Calculated properties

| crystal | case | theory | remark | harmonic wavenumber ν̃ of the 7th highest guest mode in a rigid glass matrix [cm⁻¹] | harmonic wavenumber ν̃ of the 8th highest guest mode in a rigid glass matrix [cm⁻¹] |
|---|---|---|---|---|---|
| densified a-SiO2 | one H2O molecule, at one cell's bottleneck, in a ring of 10 Si and 10 O atoms, centred 2.01 Å from the nearest atom of the undisturbed glass, closest contact H to O 1.87 Å, at the transition state | r²SCAN+rVV10 | the glass is a bond-switching model; a lower path may be missing | 340 | 250 |